When the (11-20) surface of trigonal CdZnS2 [P3m1] (9.8 Å thick film) is calculated with PBE+D3 (remark: doubtful: it includes the strain energy of another functional's geometry), the γ_surf is 0.6 J m⁻². We ran LDA+U on the (11-20) surface of delafossite copper indium oxide [R-3m] (6.7 Å thick film) (remark: doubtful: it includes the strain energy of another functional's geometry) and found that its γ_surf is 1.2 J m⁻².